Computed values

rhombohedral ordered Cd0.6Zn0.4S0.4Se0.6 (R3m), Te incorporated on the S sublattice (next to 3 Cd and 1 Zn), dopant: Te, 25% by PBEsol → theoretical HOMO-LUMO gap 0.000 eV
elemental silicon-III, substitutional Cd impurity, 1 out of 64 by rev-vdW-DF2 → theoretical HOMO-LUMO gap 0.000 eV
orthorhombic TiCrAgS4 (I212121), neutral antisite Ag on the Cr sublattice, 28-atom supercell by HSE06 (remark: doubtful: the moment doesn't fit the electron count, so bands are partly filled on this k-mesh) → theoretical HOMO-LUMO gap 0.000 eV, total spin magnetic moment of the cell 8 μB, maximum spin magnetic moment on a single atom 2.909 μB
zincblende indium monoarsenide (F-43m), Re incorporated on the In sublattice, dopant: Re, 3.7% by BEEF-vdW → theoretical HOMO-LUMO gap 0.000 eV
rhombohedral ordered Cd0.25Hg0.75S0.5Te0.5 (R3m), As incorporated on the S sublattice (site 2 of 2), dopant: As, 12.5% by HSE06 → theoretical HOMO-LUMO gap 0.000 eV
ScAuOSe (P21), neutral Sc vacancy (site 2 of 2), 32-atom cell by r²SCAN+D3(BJ)-ATM → theoretical HOMO-LUMO gap 0.000 eV
trigonal Pb3Se2Te (P-3m1), neutral Te vacancy, 24-atom supercell by HSE06 → theoretical HOMO-LUMO gap 0.000 eV
Te (P3121), Ca substituting for Te, 5.56% Ca by HSE06 → theoretical HOMO-LUMO gap 0.038 eV
Cd2Sn2As3Sb (C2) by HSE06 → theoretical HOMO-LUMO gap 0.132 eV
GeAs2Te4 (R-3m), Pd substituting for Te (3-fold site), 1 in 16 by HSE06 → theoretical HOMO-LUMO gap 0.094 eV
trigonal BiSnSe (P3m1), neutral B interstitial, 24-atom supercell by rVV10 → theoretical HOMO-LUMO gap 0.000 eV
KNaMg2Bi2 (P4mm), neutral Mg vacancy, 24-atom cell by PBEsol → theoretical HOMO-LUMO gap 0.000 eV
tetragonal In2ScYN4 (P4mm), Hg incorporated on the In sublattice (site 1 of 2), 1 out of 8 by WC → theoretical HOMO-LUMO gap 0.000 eV
Si7C (I-42m), neutral Si vacancy (site 2 of 3), 32-atom cell by HSE06 → theoretical HOMO-LUMO gap 0.109 eV
monoclinic ordered Ba0.5Sr0.25Ca0.25Te (P2/m), As incorporated on the Te sublattice (next to 3 Ba, 2 Ca and 1 Sr), dopant: As, 12.5% by MN15 → theoretical HOMO-LUMO gap 2.350 eV, total spin magnetic moment of the cell 1 μB, maximum spin magnetic moment on a single atom 0.379 μB
Tl2Po (P3), Sb substituting for Po (site 1 of 3), 16.7% Sb by r²SCAN+rVV10 → theoretical HOMO-LUMO gap 0.000 eV
Cu5Si10Ge2P13 (Cm), far pair by r2SCAN → theoretical HOMO-LUMO gap 0.107 eV
stannite-type InMn2CuSe4, Cr incorporated on the Mn sublattice, 1 out of 8 by HSE06 → theoretical HOMO-LUMO gap 1.658 eV, total spin magnetic moment of the cell 1 μB, maximum spin magnetic moment on a single atom 4.521 μB
trigonal AuCaAs (P31m), neutral Au vacancy, 27-atom supercell by HSE06 → theoretical HOMO-LUMO gap 0.000 eV
cubic NiSc2 (Fd-3m), Co incorporated on the Ni sublattice, 1 out of 8 by HSE06 → theoretical HOMO-LUMO gap 0.000 eV
monoclinic Al4In2P5Sb (Cm), neutral antisite P on the Al sublattice (site 4 of 4), 36-atom supercell by PBEsol → theoretical HOMO-LUMO gap 0.142 eV
orthorhombic BeCsBr3 (Cmc21), Te incorporated on the Br sublattice (next to 2 Be), 1 out of 18 by DSH → theoretical HOMO-LUMO gap 3.429 eV, total spin magnetic moment of the cell 1 μB, maximum spin magnetic moment on a single atom 0.622 μB
ilmenite-type ZnSnO3 (R-3), Fe substituting for Zn, 1 in 8 by HSE06 → theoretical HOMO-LUMO gap 0.746 eV, total spin magnetic moment of the cell 4 μB, maximum spin magnetic moment on a single atom 3.690 μB
rocksalt stannous telluride, Se incorporated on the Sn sublattice, 1 out of 16 by HSE06 → theoretical HOMO-LUMO gap 0.000 eV